Computed values

β-Rh2As, Rh self-interstitial (Rh(i))
functional: DFT (PBEsol)
single-atom rhodium binding energy in the host: -3.19 eV
volume change on inserting one Rh atom: 29.1 Å³
change in total magnetic moment of the cell on adding one Rh atom: 0.00 μB